Compound; Symmetry; System; Method; Density of states within about 0.2 eV of the Fermi level [states/eV per atom]
Ba₂ZrTaO₆; Fm3̄m, no. 225; in the Ba₂TiTaO₆ lattice; mBEEF; 0.183